First-principles data

| Compound | Symmetry | Case | Theory | Remark | Result |
|---|---|---|---|---|---|
| Fe2Pt3Ni | P4/mmm | - | EAM (force field) | - | volume 12.8 Å³/atom |
| D022 VAl3 | I4/mmm | Ru substituting for Al (site 2 of 2), 1 in 27 | r2SCAN+SOC | doubtful: it includes the strain energy of another functional's geometry | substitution energy 0.74 eV |